Relaxed structures from a DFT study of interstitial Ni at the Si core of the basal 90° Shockley partial in SiC (P63mc)

They can include metastable forms and reference structures, such as a clean host or a free molecule. Learned potentials proposed many of the starting structures, and made any amorphous part.

The defect in the dipole's cell (C448NiSi448, charge +2), relaxed in r2SCAN:
897
Lattice="19.5304 -20.1947 -1.4829 17.7455 20.1947 1.5496 0 0 12.3107" pbc="T T T"
C 7.012 -2.978 -0.084
Si 5.334 -2.253 -0.102
C 19.108 -17.969 -0.022
Si 20.908 -17.344 -0.027
C 20.985 -15.451 -0.006
C 15.692 -15.423 -0.004
Si 17.468 -14.798 -0.001
Si 22.779 -14.828 -0.001
C 17.5 -12.907 0.017
C 22.815 -12.922 0.023
Si 15.739 -12.271 0.02
Si 21.043 -12.287 0.023
Si 26.389 -12.319 0.045
C 10.428 -10.411 0.027
C 15.736 -10.395 0.036
C 21.051 -10.392 0.04
Si 13.963 -9.774 0.037
Si 19.272 -9.76 0.042
Si 24.619 -9.754 0.048
C 8.647 -7.949 0.005
Si 10.419 -7.353 0.038
C 31.818 -5.322 0.033
Si 6.935 -4.85 -0.032
Si 28.184 -4.589 0.037
C 33.75 -2.817 0.005
C 28.181 -2.598 0.007
Si 31.994 -2.159 0.003
C 26.399 -10.399 0.05
C 13.94 -7.898 0.053
C 19.249 -7.864 0.059
C 24.616 -7.833 0.061
C 29.975 -7.829 0.051
Si 15.695 -7.257 0.061
Si 21.019 -7.235 0.063
Si 26.4 -7.19 0.064
C 10.412 -5.506 0.062
C 15.643 -5.374 0.083
C 20.966 -5.34 0.081
C 26.387 -5.261 0.076
Si 12.138 -4.817 0.084
Si 17.388 -4.728 0.086
Si 22.732 -4.7 0.086
C 12.083 -2.933 0.131
C 17.274 -2.836 0.107
C 22.616 -2.8 0.11
Si 15.477 -2.218 0.119
Si 20.785 -2.19 0.105
Si 26.235 -2.079 0.13
C 15.252 -0.334 0.145
C 20.588 -0.304 0.113
Si 18.767 0.325 0.113
Si 10.319 -2.406 0.156
Si 13.424 0.279 0.194
Si 24.058 0.375 0.172
C 25.858 -0.22 0.269
C 9.896 -0.573 0.452
C 8.309 -0.558 1.101
C 29.635 -0.194 1.348
C 4.438 -2.875 1.45
Si 7.89 -2.39 1.442
C 2.93 -0.318 1.419
Si 4.761 0.293 1.369
C 4.939 2.183 1.433
Si 6.779 2.766 1.439
Si 18.251 -17.331 1.518
C 23.658 -15.472 1.534
C 18.329 -15.441 1.535
Si 14.836 -14.772 1.537
Si 20.114 -14.812 1.537
Si 7.766 -7.347 1.538
C 7.779 -5.493 1.521
C 31.005 -2.761 1.542
Si 2.716 -2.213 1.455
Si 34.683 -2.189 1.54
Si 29.218 -2.056 1.517
C 34.895 -0.293 1.52
Si 36.697 0.334 1.518
Si 31.43 0.389 1.465
C 31.593 2.276 1.521
Si 33.371 2.887 1.529
Si 28.166 3.034 1.545
C 6.82 4.675 1.495
Si 10.431 10.431 1.543
C 15.801 12.308 1.532
C 21.1 12.285 1.534
Si 17.587 12.93 1.529
Si 22.871 12.89 1.535
Si 12.246 12.966 1.531
C 17.646 14.824 1.509
C 22.909 14.765 1.512
Si 14.109 15.477 1.509
Si 19.439 15.452 1.503
C 19.557 17.349 1.473
Si 17.817 17.995 1.478
C 14.857 -12.893 1.555
C 20.151 -12.913 1.558
C 25.488 -12.947 1.577
Si 13.093 -12.265 1.557
Si 18.385 -12.281 1.56
Si 23.713 -12.298 1.568
C 13.088 -10.403 1.571
C 18.388 -10.394 1.577
C 23.725 -10.391 1.582
Si 11.313 -9.801 1.568
Si 16.613 -9.763 1.579
Si 21.942 -9.758 1.583
Si 27.292 -9.755 1.593
C 11.301 -7.943 1.578
C 16.587 -7.874 1.596
C 21.927 -7.852 1.599
C 27.297 -7.823 1.598
Si 13.053 -7.294 1.593
Si 18.349 -7.243 1.601
Si 23.705 -7.216 1.602
Si 29.081 -7.181 1.588
C 13.018 -5.423 1.619
C 18.293 -5.355 1.62
C 23.665 -5.312 1.618
C 29.095 -5.238 1.576
Si 9.542 -4.915 1.602
Si 14.75 -4.751 1.627
Si 20.049 -4.716 1.623
Si 25.443 -4.654 1.623
Si 30.93 -4.668 1.568
C 19.93 -2.822 1.641
Si 18.119 -2.202 1.645
C 10.51 2.085 1.647
C 15.937 2.202 1.643
C 21.247 2.23 1.632
C 26.432 2.392 1.629
Si 12.302 2.768 1.645
Si 17.696 2.839 1.63
Si 22.979 2.882 1.63
C 12.237 4.671 1.602
C 17.613 4.726 1.604
C 22.92 4.763 1.601
C 28.179 4.875 1.551
Si 8.627 5.284 1.56
Si 14.019 5.33 1.6
Si 19.375 5.368 1.599
Si 24.658 5.44 1.591
Si 29.95 5.461 1.552
C 8.636 7.217 1.554
C 13.992 7.238 1.576
C 19.339 7.259 1.578
C 24.642 7.305 1.576
C 29.954 7.324 1.566
Si 12.204 7.86 1.568
Si 17.557 7.88 1.575
Si 22.866 7.9 1.575
Si 28.18 7.931 1.569
C 12.207 9.776 1.55
C 17.551 9.771 1.556
C 22.856 9.769 1.561
Si 15.777 10.405 1.55
Si 21.087 10.4 1.555
Si 26.396 10.386 1.566
C 9.557 -3.086 1.666
C 14.65 -2.859 1.657
C 25.353 -2.748 1.654
Si 12.865 -2.259 1.679
Si 23.482 -2.161 1.651
C 17.918 -0.316 1.653
C 23.219 -0.28 1.685
Si 16.101 0.31 1.673
Si 21.412 0.34 1.659
C 12.576 -0.377 1.761
Si 10.704 0.186 1.891
Si 26.625 0.548 1.865
Si 7.494 0.207 2.748
Si 28.828 0.552 2.834
C 5.62 -0.36 2.878
Si 20.905 -17.345 3.05
Si 6.935 -4.85 3.046
C 7.012 -2.978 2.994
Si 5.335 -2.253 2.976
C 32.236 -0.265 3.017
Si 2.077 0.321 2.969
Si 34.041 0.351 3.046
C 7.686 2.105 2.968
C 2.242 2.213 2.989
Si 4.059 2.825 2.98
Si 5.932 5.33 3.035
C 20.29 14.808 3.047
Si 22.072 15.423 3.042
Si 16.784 15.462 3.045
C 16.902 17.361 3.023
C 19.101 -17.97 3.055
C 20.983 -15.452 3.072
C 15.688 -15.425 3.074
Si 17.465 -14.799 3.076
Si 22.778 -14.828 3.076
C 17.498 -12.908 3.095
C 22.814 -12.923 3.101
Si 15.738 -12.273 3.097
Si 21.042 -12.288 3.1
Si 26.389 -12.319 3.123
C 10.428 -10.413 3.104
C 15.735 -10.396 3.114
C 21.051 -10.392 3.117
C 26.399 -10.399 3.128
Si 13.963 -9.775 3.114
Si 19.272 -9.761 3.119
Si 24.619 -9.753 3.125
C 8.648 -7.949 3.083
C 13.94 -7.899 3.13
C 19.249 -7.864 3.136
C 24.615 -7.833 3.138
C 29.974 -7.829 3.127
Si 10.419 -7.353 3.116
Si 15.695 -7.257 3.138
Si 21.019 -7.234 3.14
Si 26.398 -7.188 3.139
C 10.412 -5.506 3.139
C 31.814 -5.32 3.108
Si 28.178 -4.587 3.111
C 33.738 -2.813 3.08
C 28.168 -2.604 3.08
Si 31.975 -2.156 3.069
C 34.207 2.239 3.066
C 29.009 2.396 3.058
Si 9.545 2.691 3.139
Si 30.77 2.95 3.062
C 9.528 4.625 3.118
C 14.935 4.71 3.144
C 20.273 4.739 3.141
C 25.543 4.838 3.13
C 30.813 4.818 3.084
Si 11.32 5.294 3.131
Si 16.707 5.354 3.139
Si 22.023 5.389 3.135
Si 27.297 5.477 3.097
C 11.311 7.218 3.109
C 16.671 7.252 3.117
C 21.995 7.271 3.117
C 27.294 7.331 3.105
Si 9.531 7.86 3.094
Si 14.884 7.871 3.112
Si 20.217 7.887 3.114
Si 25.518 7.921 3.111
C 9.537 9.785 3.082
C 14.883 9.771 3.092
C 20.207 9.769 3.096
C 25.511 9.777 3.105
Si 13.106 10.411 3.087
Si 18.438 10.404 3.091
Si 23.736 10.391 3.097
C 13.128 12.325 3.071
C 18.458 12.3 3.071
C 23.739 12.261 3.079
Si 14.923 12.939 3.068
Si 20.235 12.919 3.069
C 14.979 14.838 3.051
C 15.643 -5.374 3.161
C 20.965 -5.34 3.158
C 26.383 -5.26 3.15
Si 12.138 -4.817 3.162
Si 17.389 -4.727 3.163
Si 22.732 -4.699 3.161
C 12.083 -2.933 3.208
C 17.275 -2.834 3.184
C 22.615 -2.803 3.181
Si 10.32 -2.406 3.233
Si 15.477 -2.218 3.197
Si 20.782 -2.189 3.18
Si 26.221 -2.083 3.195
C 15.255 -0.333 3.223
C 20.561 -0.305 3.188
Si 18.757 0.324 3.19
Si 24.025 0.373 3.238
C 13.245 2.171 3.196
C 18.601 2.216 3.172
C 23.861 2.263 3.174
Si 15.016 2.818 3.178
Si 20.346 2.856 3.164
Si 25.559 2.982 3.156
C 25.823 -0.224 3.34
Si 13.425 0.279 3.272
C 9.896 -0.573 3.53
C 8.31 -0.558 4.179
C 29.605 -0.198 4.418
Si 4.762 0.293 4.446
C 4.439 -2.875 4.527
Si 7.891 -2.39 4.52
Si 2.717 -2.214 4.532
C 2.933 -0.318 4.496
Si 31.396 0.39 4.529
C 4.939 2.183 4.51
Si 6.78 2.766 4.517
C 18.007 19.891 4.539
Si 18.248 -17.331 4.595
C 23.657 -15.472 4.611
C 18.327 -15.442 4.612
Si 14.835 -14.772 4.614
Si 20.113 -14.812 4.614
C 14.856 -12.894 4.633
C 20.15 -12.914 4.635
Si 13.092 -12.266 4.634
Si 18.384 -12.282 4.636
Si 23.713 -12.299 4.645
C 13.087 -10.404 4.649
Si 11.313 -9.801 4.645
Si 7.766 -7.347 4.616
C 7.779 -5.493 4.599
Si 30.926 -4.672 4.643
C 30.997 -2.764 4.617
Si 34.674 -2.188 4.612
Si 29.209 -2.064 4.578
C 34.863 -0.292 4.595
Si 36.683 0.334 4.594
C 31.583 2.273 4.596
Si 33.363 2.885 4.603
Si 28.162 3.031 4.606
C 6.821 4.675 4.572
C 28.178 4.871 4.627
Si 8.627 5.284 4.638
Si 29.949 5.458 4.625
C 8.636 7.217 4.632
C 29.954 7.322 4.643
Si 12.204 7.86 4.646
Si 28.18 7.928 4.645
C 12.207 9.775 4.627
C 17.551 9.771 4.633
C 22.856 9.769 4.639
Si 10.431 10.43 4.62
Si 15.777 10.405 4.628
Si 21.087 10.4 4.632
Si 26.396 10.385 4.643
C 15.801 12.308 4.609
C 21.1 12.285 4.612
Si 17.587 12.93 4.607
Si 22.871 12.89 4.613
Si 12.245 12.967 4.606
C 17.646 14.824 4.587
C 22.909 14.765 4.59
Si 14.104 15.48 4.585
Si 19.438 15.452 4.581
C 19.557 17.349 4.552
Si 17.817 17.994 4.556
C 25.488 -12.947 4.654
C 18.388 -10.394 4.654
C 23.724 -10.392 4.659
Si 16.613 -9.762 4.655
Si 21.941 -9.758 4.66
Si 27.291 -9.756 4.669
C 11.301 -7.943 4.655
C 16.587 -7.874 4.674
C 21.926 -7.852 4.676
C 27.296 -7.824 4.674
Si 13.053 -7.294 4.671
Si 18.349 -7.243 4.678
Si 23.703 -7.217 4.679
Si 29.081 -7.185 4.663
C 13.018 -5.423 4.696
C 18.293 -5.355 4.698
C 23.661 -5.313 4.695
C 29.093 -5.245 4.65
Si 9.542 -4.915 4.68
Si 14.75 -4.751 4.704
Si 20.048 -4.716 4.7
Si 25.439 -4.659 4.695
C 9.558 -3.086 4.744
C 14.651 -2.858 4.734
C 19.93 -2.821 4.719
C 25.343 -2.754 4.727
Si 18.118 -2.201 4.723
Si 23.467 -2.163 4.722
C 17.917 -0.315 4.735
C 23.171 -0.285 4.744
Si 21.383 0.341 4.727
C 10.51 2.085 4.725
C 15.936 2.202 4.722
C 21.239 2.231 4.708
C 26.423 2.399 4.697
Si 12.303 2.768 4.722
Si 17.695 2.839 4.709
Si 22.968 2.889 4.698
C 12.237 4.671 4.679
C 17.613 4.726 4.683
C 22.917 4.767 4.677
Si 14.019 5.33 4.677
Si 19.374 5.368 4.677
Si 24.655 5.445 4.663
C 13.992 7.238 4.654
C 19.339 7.259 4.656
C 24.641 7.308 4.653
Si 17.557 7.88 4.653
Si 22.865 7.901 4.653
Si 12.866 -2.259 4.756
C 12.577 -0.377 4.838
Si 16.101 0.31 4.753
Si 26.583 0.555 4.9
Si 10.704 0.186 4.969
Si 7.494 0.207 5.826
Si 28.781 0.552 5.889
C 5.621 -0.36 5.956
Si 2.077 0.321 6.043
C 7.686 2.105 6.046
C 19.103 -17.97 6.13
Si 20.906 -17.345 6.126
C 20.984 -15.452 6.149
Si 6.935 -4.85 6.123
C 7.012 -2.978 6.072
C 28.168 -2.624 6.149
Si 5.335 -2.253 6.054
Si 31.973 -2.165 6.139
C 32.18 -0.265 6.106
Si 34.027 0.355 6.129
C 2.241 2.212 6.065
C 34.198 2.24 6.143
C 29.003 2.385 6.131
Si 4.059 2.825 6.057
Si 30.766 2.948 6.132
Si 5.932 5.33 6.112
C 13.128 12.325 6.147
C 18.458 12.299 6.149
Si 14.923 12.94 6.145
Si 20.235 12.919 6.147
C 14.977 14.84 6.127
C 20.29 14.808 6.124
Si 22.072 15.423 6.12
Si 16.783 15.464 6.122
C 16.896 17.364 6.099
C 15.687 -15.423 6.152
Si 17.468 -14.798 6.154
Si 22.779 -14.828 6.153
C 17.499 -12.907 6.173
C 22.814 -12.923 6.178
Si 15.739 -12.27 6.174
Si 21.042 -12.288 6.177
Si 26.389 -12.32 6.2
C 10.428 -10.412 6.181
C 15.736 -10.395 6.19
C 21.051 -10.392 6.195
C 26.398 -10.4 6.205
Si 13.963 -9.774 6.191
Si 19.272 -9.761 6.196
Si 24.618 -9.755 6.202
C 8.648 -7.949 6.161
C 13.94 -7.898 6.207
C 19.248 -7.864 6.214
C 24.613 -7.836 6.215
C 29.974 -7.831 6.204
Si 10.419 -7.353 6.194
Si 15.695 -7.257 6.215
Si 21.018 -7.235 6.217
Si 26.396 -7.194 6.215
C 10.412 -5.506 6.217
C 15.643 -5.374 6.238
C 20.964 -5.341 6.236
C 26.378 -5.266 6.225
C 31.815 -5.324 6.183
Si 12.138 -4.816 6.239
Si 17.389 -4.727 6.241
Si 22.729 -4.701 6.238
Si 28.174 -4.608 6.182
C 33.736 -2.81 6.155
C 23.853 2.269 6.245
Si 9.545 2.691 6.216
Si 20.347 2.856 6.244
Si 25.547 3.003 6.209
C 9.528 4.625 6.195
C 14.935 4.71 6.222
C 20.274 4.739 6.221
C 25.54 4.846 6.205
C 30.809 4.814 6.162
Si 11.32 5.294 6.209
Si 16.707 5.354 6.217
Si 22.024 5.389 6.214
Si 27.299 5.475 6.172
C 11.311 7.218 6.186
C 16.671 7.252 6.195
C 21.995 7.271 6.196
C 27.295 7.328 6.183
Si 9.531 7.86 6.171
Si 14.884 7.87 6.19
Si 20.217 7.887 6.192
Si 25.518 7.92 6.19
C 9.537 9.785 6.159
C 14.883 9.771 6.17
C 20.207 9.769 6.174
C 25.511 9.775 6.183
Si 13.106 10.411 6.163
Si 18.438 10.404 6.169
Si 23.736 10.39 6.175
C 23.739 12.261 6.157
C 12.083 -2.933 6.286
C 17.276 -2.834 6.262
C 22.611 -2.802 6.26
Si 10.32 -2.406 6.311
Si 15.477 -2.218 6.275
Si 20.778 -2.188 6.259
Si 26.199 -2.094 6.264
C 15.254 -0.333 6.302
C 20.568 -0.303 6.277
C 25.722 -0.226 6.338
Si 18.758 0.325 6.274
Si 23.952 0.379 6.275
C 13.245 2.171 6.274
C 18.601 2.216 6.252
Si 15.016 2.818 6.256
Si 13.425 0.279 6.35
C 9.897 -0.573 6.607
C 8.31 -0.558 7.256
C 29.444 -0.217 7.543
Si 4.762 0.293 7.523
C 4.438 -2.875 7.604
Si 7.891 -2.39 7.597
Si 2.716 -2.214 7.609
Si 29.254 -2.161 7.633
C 2.932 -0.318 7.572
Si 31.421 0.41 7.643
C 4.939 2.183 7.587
Si 6.78 2.766 7.594
C 6.82 4.675 7.65
C 19.556 17.349 7.628
Si 17.815 17.995 7.631
C 18.006 19.891 7.609
Si 18.255 -17.329 7.672
C 23.658 -15.472 7.688
C 18.33 -15.44 7.69
Si 14.845 -14.762 7.696
Si 20.115 -14.811 7.691
C 14.858 -12.887 7.711
C 20.151 -12.913 7.713
C 25.488 -12.947 7.732
Si 13.093 -12.264 7.712
Si 18.385 -12.281 7.714
Si 23.713 -12.299 7.723
C 13.087 -10.403 7.726
C 18.388 -10.393 7.732
C 23.724 -10.392 7.737
Si 11.313 -9.801 7.723
Si 16.613 -9.762 7.733
Si 21.94 -9.759 7.737
Si 27.291 -9.757 7.747
C 11.301 -7.942 7.733
Si 7.766 -7.346 7.694
Si 13.053 -7.294 7.748
Si 29.081 -7.19 7.741
C 7.779 -5.493 7.677
C 29.094 -5.247 7.728
Si 30.935 -4.688 7.722
C 31.027 -2.776 7.693
Si 34.677 -2.188 7.689
C 34.877 -0.292 7.66
Si 36.69 0.334 7.665
C 31.574 2.283 7.681
Si 33.371 2.89 7.684
Si 28.176 3.022 7.676
C 28.177 4.86 7.707
Si 8.627 5.284 7.716
Si 24.657 5.442 7.747
Si 29.949 5.46 7.702
C 8.636 7.217 7.709
C 13.992 7.238 7.732
C 19.339 7.259 7.735
C 24.643 7.305 7.733
C 29.953 7.321 7.721
Si 12.204 7.86 7.723
Si 17.557 7.88 7.731
Si 22.866 7.9 7.732
Si 28.18 7.93 7.722
C 12.207 9.775 7.705
C 17.551 9.771 7.711
C 22.856 9.769 7.716
Si 10.431 10.429 7.697
Si 15.777 10.405 7.706
Si 21.088 10.399 7.71
Si 26.396 10.386 7.721
C 15.801 12.309 7.686
C 21.1 12.284 7.689
Si 17.586 12.93 7.684
Si 22.872 12.89 7.69
Si 12.245 12.963 7.683
C 17.646 14.825 7.664
C 22.909 14.765 7.667
Si 14.104 15.479 7.661
Si 19.438 15.452 7.658
C 16.587 -7.874 7.751
C 21.924 -7.854 7.754
C 27.295 -7.825 7.752
Si 18.349 -7.243 7.756
Si 23.701 -7.222 7.757
C 13.018 -5.423 7.774
C 18.293 -5.355 7.776
C 23.658 -5.319 7.773
Si 9.542 -4.915 7.757
Si 14.75 -4.751 7.782
Si 20.049 -4.717 7.779
Si 25.434 -4.676 7.77
C 9.557 -3.086 7.821
C 14.65 -2.859 7.812
C 19.931 -2.821 7.799
C 25.324 -2.767 7.8
Si 12.865 -2.259 7.834
Si 18.118 -2.202 7.803
Si 23.458 -2.167 7.802
C 17.918 -0.316 7.816
C 23.211 -0.279 7.843
Si 16.101 0.31 7.832
Si 21.396 0.343 7.821
Si 26.34 0.626 7.818
C 10.51 2.085 7.803
C 15.937 2.202 7.8
C 21.246 2.232 7.789
C 26.425 2.416 7.763
Si 12.302 2.768 7.8
Si 17.696 2.839 7.788
Si 22.974 2.891 7.781
C 12.237 4.671 7.757
C 17.614 4.727 7.761
C 22.92 4.766 7.758
Si 14.019 5.33 7.755
Si 19.375 5.368 7.756
C 12.576 -0.377 7.916
Si 10.704 0.186 8.046
Ni 27.725 -0.733 8.625
Si 7.493 0.207 8.903
C 5.62 -0.36 9.033
C 7.012 -2.978 9.149
Si 5.335 -2.253 9.131
Si 2.078 0.321 9.12
C 7.686 2.105 9.124
C 2.242 2.213 9.142
Si 4.059 2.826 9.135
C 19.107 -17.969 9.208
Si 20.908 -17.344 9.204
C 20.985 -15.451 9.227
C 15.695 -15.418 9.23
Si 17.472 -14.795 9.233
Si 22.779 -14.828 9.231
C 8.647 -7.949 9.239
Si 6.935 -4.85 9.201
C 33.744 -2.813 9.236
Si 31.986 -2.163 9.231
C 32.24 -0.265 9.169
Si 34.058 0.354 9.195
Si 29.152 0.674 9.194
C 34.208 2.242 9.219
C 29.015 2.446 9.236
Si 30.807 2.989 9.235
C 30.817 4.837 9.244
Si 5.932 5.33 9.19
Si 9.531 7.86 9.249
C 9.537 9.785 9.237
C 14.883 9.771 9.248
Si 13.106 10.41 9.241
Si 18.438 10.404 9.246
C 13.128 12.325 9.225
C 18.458 12.3 9.226
C 23.739 12.261 9.234
Si 14.923 12.94 9.222
Si 20.235 12.919 9.224
C 14.978 14.84 9.203
C 20.29 14.808 9.202
Si 22.072 15.423 9.197
Si 16.783 15.463 9.199
C 16.897 17.363 9.176
C 17.501 -12.905 9.251
C 22.815 -12.922 9.256
Si 15.74 -12.269 9.254
Si 21.043 -12.288 9.256
Si 26.389 -12.32 9.278
C 10.428 -10.411 9.259
C 15.736 -10.394 9.269
C 21.051 -10.392 9.273
C 26.399 -10.4 9.283
Si 13.963 -9.774 9.269
Si 19.272 -9.761 9.275
Si 24.618 -9.756 9.28
C 13.94 -7.898 9.285
C 19.248 -7.864 9.292
C 24.613 -7.836 9.293
C 29.974 -7.83 9.283
Si 10.419 -7.353 9.271
Si 15.695 -7.257 9.293
Si 21.019 -7.236 9.296
Si 26.396 -7.195 9.295
C 10.412 -5.506 9.295
C 15.643 -5.374 9.316
C 20.965 -5.341 9.314
C 26.38 -5.263 9.306
C 31.818 -5.324 9.264
Si 12.138 -4.817 9.317
Si 17.389 -4.728 9.319
Si 22.731 -4.703 9.319
Si 28.183 -4.617 9.27
C 17.275 -2.835 9.34
C 22.616 -2.803 9.344
C 28.223 -2.662 9.258
Si 20.781 -2.191 9.341
C 18.605 2.216 9.33
C 23.873 2.266 9.325
Si 9.545 2.691 9.294
Si 15.016 2.818 9.334
Si 20.35 2.856 9.324
Si 25.567 2.99 9.335
C 9.528 4.625 9.273
C 14.935 4.71 9.3
C 20.275 4.739 9.299
C 25.548 4.836 9.287
Si 11.32 5.294 9.286
Si 16.707 5.354 9.295
Si 22.025 5.388 9.294
Si 27.301 5.478 9.254
C 11.311 7.218 9.264
C 16.671 7.252 9.272
C 21.996 7.27 9.274
C 27.296 7.33 9.259
Si 14.884 7.871 9.267
Si 20.217 7.887 9.27
Si 25.518 7.921 9.268
C 20.207 9.768 9.252
C 25.511 9.776 9.261
Si 23.737 10.39 9.253
C 12.083 -2.933 9.363
Si 10.319 -2.406 9.389
Si 15.477 -2.218 9.353
Si 26.133 -2.174 9.369
C 15.253 -0.334 9.38
C 20.576 -0.305 9.358
Si 13.424 0.279 9.428
Si 18.761 0.324 9.353
Si 24.035 0.392 9.374
C 13.244 2.171 9.352
C 25.949 -0.233 9.47
C 9.896 -0.573 9.685
C 8.309 -0.558 10.334
C 2.931 -0.318 10.65
Si 4.762 0.293 10.601
C 4.438 -2.875 10.682
Si 7.89 -2.39 10.675
Si 2.716 -2.213 10.687
C 34.885 -0.291 10.74
C 29.746 -0.193 10.667
Si 36.695 0.335 10.744
Si 31.513 0.396 10.742
C 4.939 2.184 10.665
Si 6.779 2.766 10.672
C 6.82 4.675 10.727
C 17.646 14.824 10.741
C 22.909 14.765 10.745
Si 14.108 15.478 10.741
Si 19.438 15.452 10.736
C 19.556 17.349 10.705
Si 17.816 17.995 10.709
C 18.007 19.891 10.685
Si 18.258 -17.328 10.752
C 23.658 -15.472 10.766
C 18.332 -15.439 10.768
Si 14.841 -14.767 10.773
Si 20.116 -14.81 10.77
C 14.858 -12.89 10.789
C 20.152 -12.912 10.791
C 25.488 -12.947 10.81
Si 13.094 -12.262 10.792
Si 18.386 -12.28 10.793
Si 23.713 -12.299 10.801
C 13.088 -10.401 10.805
C 18.388 -10.393 10.81
C 23.724 -10.391 10.816
Si 11.313 -9.8 10.801
Si 16.614 -9.762 10.812
Si 21.941 -9.759 10.816
Si 27.292 -9.756 10.826
C 11.301 -7.942 10.811
C 16.587 -7.874 10.829
C 21.926 -7.853 10.832
C 27.297 -7.823 10.831
Si 7.766 -7.346 10.771
Si 13.053 -7.294 10.826
Si 18.349 -7.243 10.834
Si 23.703 -7.221 10.836
Si 29.083 -7.186 10.823
C 7.779 -5.493 10.754
C 29.098 -5.243 10.811
Si 9.542 -4.915 10.835
Si 30.937 -4.676 10.803
C 31.026 -2.77 10.781
Si 34.682 -2.189 10.771
Si 29.255 -2.08 10.774
C 31.606 2.285 10.76
Si 33.385 2.895 10.767
Si 28.164 3.055 10.806
C 12.236 4.672 10.835
C 17.614 4.726 10.838
C 22.923 4.762 10.834
C 28.18 4.885 10.788
Si 8.627 5.284 10.793
Si 14.019 5.33 10.833
Si 19.375 5.368 10.833
Si 24.661 5.44 10.828
Si 29.952 5.469 10.791
C 8.636 7.217 10.787
C 13.992 7.238 10.809
C 19.339 7.259 10.812
C 24.644 7.304 10.809
C 29.955 7.328 10.8
Si 12.204 7.86 10.801
Si 17.557 7.88 10.808
Si 22.867 7.9 10.809
Si 28.18 7.931 10.801
C 12.207 9.776 10.783
C 17.551 9.771 10.789
C 22.856 9.768 10.794
Si 10.431 10.429 10.776
Si 15.777 10.405 10.783
Si 21.088 10.399 10.788
Si 26.396 10.387 10.799
C 15.801 12.309 10.764
C 21.1 12.284 10.767
Si 17.586 12.93 10.761
Si 22.871 12.89 10.768
Si 12.246 12.962 10.763
C 13.018 -5.423 10.852
C 18.293 -5.356 10.854
C 23.662 -5.317 10.852
Si 14.75 -4.751 10.86
Si 20.049 -4.717 10.857
Si 25.44 -4.675 10.864
C 9.557 -3.086 10.899
C 14.65 -2.859 10.89
C 19.931 -2.823 10.877
C 25.336 -2.765 10.915
Si 12.865 -2.259 10.912
Si 18.118 -2.203 10.88
Si 23.472 -2.168 10.889
C 17.919 -0.317 10.892
C 23.265 -0.281 10.912
Si 16.101 0.31 10.909
Si 21.423 0.344 10.889
C 10.51 2.085 10.88
C 15.937 2.202 10.877
C 21.253 2.23 10.864
C 26.44 2.392 10.862
Si 12.302 2.768 10.878
Si 17.696 2.839 10.865
Si 22.983 2.884 10.869
C 12.576 -0.377 10.994
Si 10.703 0.186 11.124
Si 26.664 0.557 11.109
Si 7.493 0.207 11.981
C 5.619 -0.359 12.111
Si 28.867 0.565 12.104
Si 2.078 0.322 12.199
C 7.685 2.105 12.201
C 2.243 2.213 12.221
Si 4.059 2.826 12.213
C 32.287 -0.269 12.273
Si 34.073 0.351 12.29
C 34.217 2.241 12.301
C 29.018 2.407 12.302
Si 30.782 2.958 12.307
C 30.816 4.824 12.319
Si 5.932 5.33 12.268
Si 27.297 5.483 12.337
C 11.311 7.219 12.342
C 16.671 7.252 12.35
C 27.294 7.335 12.339
Si 9.531 7.86 12.327
Si 14.884 7.871 12.345
Si 20.217 7.886 12.348
Si 25.518 7.922 12.346
C 9.537 9.786 12.315
C 14.883 9.771 12.325
C 20.208 9.768 12.329
C 25.51 9.777 12.339
Si 13.106 10.411 12.32
Si 18.438 10.404 12.324
Si 23.736 10.391 12.331
C 13.128 12.325 12.304
C 18.458 12.299 12.304
C 23.739 12.261 12.312
Si 14.923 12.939 12.3
Si 20.235 12.919 12.302
C 14.979 14.838 12.282
C 20.29 14.808 12.279
Si 22.072 15.423 12.275
Si 16.785 15.463 12.277
C 16.901 17.362 12.254
C 13.244 2.171 12.429
C 18.606 2.215 12.405
C 23.87 2.261 12.408
Si 9.545 2.691 12.372
Si 15.016 2.818 12.411
Si 20.352 2.854 12.401
Si 25.566 2.979 12.404
C 9.528 4.625 12.35
C 14.935 4.71 12.377
C 20.275 4.738 12.375
C 25.547 4.835 12.365
Si 11.32 5.294 12.364
Si 16.706 5.354 12.372
Si 22.026 5.387 12.371
C 21.996 7.269 12.35
C 18.008 19.892 13.766
